Simulation summary

aqueous [Bi(C2H3O2)(H2O)6]²⁺ (dodecahedral, singlet, ligand bound by 2 carboxyl O; ligand, in any protonation state: acetate) was studied in ωB97M-V/SMD//B3LYP-D4 with no outer waters, where its ε_HOMO equals -10.418 eV, its E(LUMO) (may correspond to a diffuse state) equals 0.414 eV, its implicit-solvent free energy of solvation equals -901.6 kJ mol⁻¹ and its μ (center-of-mass origin) equals 10.81 D.
aqueous [Ru(C2H5O7P2)(OH)(H2O)3]⁻ (octahedral, doublet, ligand bound by 2 phosphoryl O, protonated at alcohol O and phosphoryl O; ligand, in any protonation state: 1-hydroxyethane-1,1-diphosphonate) was studied in ωB97M-V/SMD//B3LYP-D4 with no outer waters, where its ε_HOMO equals -8.764 eV, its E(LUMO) (may correspond to a diffuse state) equals -0.115 eV, its implicit-solvent free energy of solvation equals -398.1 kJ mol⁻¹ and its μ (center-of-mass origin) equals 18.46 D.
Within ωB97M-V/SMD//B3LYP-D4 with no outer waters, [Pd(NH3)3(H2O)]2+ in water (S = 0 state in square-planar geometry) is found to have an ε_HOMO of -10.336 eV, an E(LUMO) (may correspond to a diffuse state) of 0.043 eV, an implicit-solvent free energy of solvation of -883.3 kJ mol⁻¹ and a μ (center-of-mass origin) of 2.62 D.
Within ωB97M-V/SMD//B3LYP-D4 with no outer waters, [Ce(HO2)2(H2O)5]⁺(aq) (distorted tricapped trigonal prismatic, doublet, ligand bound by 2 O and 2 OH, protonated at coordinated O ×2; ligand, in any protonation state: peroxide) is found to have an ε_HOMO of -8.182 eV, an E(LUMO) (may correspond to a diffuse state) of 0.382 eV, an implicit-solvent free energy of solvation of -428.4 kJ mol⁻¹ and a μ (center-of-mass origin) of 9.21 D.